First-principles data

Task: estimate the r2SCAN+rVV10 result for AsPO4 (Pnma).
Answer: nearest neighbours (P–O) 1.48 Å and nearest neighbours (As–O) 1.81 Å

Task: estimate the r2SCAN+rVV10 result for C9H4ClErN2O8 (P-1).
Answer: nearest neighbours (N–H) 1.01 Å, nearest neighbours (C–H) 1.08 Å, nearest neighbours (C–O) 1.26 Å, nearest neighbours (C–N) 1.31 Å, nearest neighbours (C–C) 1.38 Å and nearest neighbours (O–Cl) 1.41 Å

Task: estimate the r2SCAN meta-GGA result for Eu2Cu(SO4)2(TeO3)2 (P-1).
Answer: nearest neighbours (S–O) 1.46 Å, nearest neighbours (Te–O) 1.88 Å, nearest neighbours (Cu–O) 1.91 Å and nearest neighbours (Eu–O) 2.39 Å

Q: What does r2SCAN+rVV10 give for PdInBi (Cmcm)?
A: The nearest neighbours (Pd–In) is 2.78 Å and the nearest neighbours (Pd–Bi) is 2.96 Å.

Task: estimate the r2SCAN meta-GGA result for ordered Ga0.875Al0.125P (F-43m).
Answer: nearest neighbours (Al–P) 2.36 Å and nearest neighbours (Ga–P) 2.36 Å

Task: estimate the r2SCAN+U+rVV10 result for NaMn3Br8 (C2/m).
Answer: nearest neighbours (Mn–Br) 2.56 Å and nearest neighbours (Na–Br) 2.81 Å

Q: What does r2SCAN+U give for BaNi4O8 (R-3m)?
A: The nearest neighbours (Ni–O) is 1.87 Å and the nearest neighbours (Ba–O) is 2.68 Å.

Q: What does r2SCAN+rVV10 give for ordered CuIn0.5Al0.5Te2 (I-4)?
A: The nearest neighbours (Cu–Te) is 2.56 Å, the nearest neighbours (Al–Te) is 2.64 Å and the nearest neighbours (In–Te) is 2.80 Å.

Q: What does r2SCAN+rVV10 give for PtCrTe4 (P2/m)?
A: The nearest neighbours (Pt–Te) is 2.69 Å and the nearest neighbours (Cr–Te) is 2.70 Å.

Task: estimate the r2SCAN+rVV10 result for CuPt-ordered In2AsP (R3m).
Answer: nearest neighbours (In–P) 2.55 Å and nearest neighbours (In–As) 2.61 Å

Task: estimate the r2SCAN meta-GGA result for Zr2NiP (P21/m).
Answer: nearest neighbours (Ni–P) 2.30 Å, nearest neighbours (Zr–Ni) 2.66 Å and nearest neighbours (Zr–P) 2.71 Å

Q: What does r2SCAN meta-GGA give for ZrNb2C2 (Immm)?
A: The nearest neighbours (Nb–C) is 2.18 Å and the nearest neighbours (Zr–C) is 2.33 Å.